Simulation summary

crystal  case  theory  Bader charge of O (one atom 2.8 Å from the defect's centre) [e]  Bader charge of O (one atom 3.1 Å from the defect's centre) [e]  Bader charge of O (one atom 3.2 Å from the defect's centre) [e]  Bader charge of Hf (one atom 3.3 Å from the defect's centre) [e]  Bader charge of O (one atom 3.3 Å from the defect's centre) [e]  Bader charge of O (mean over 2 atoms 3.4 Å from the defect's centre) [e]
monoclinic hafnium oxide  O_i-S_O complex, q = -2, 3-fold coordinated O site, host O–Hf bond lengths 2.04–2.14 Å  r²SCAN  -1.28  -1.29  -1.27  2.64  -1.35  -1.31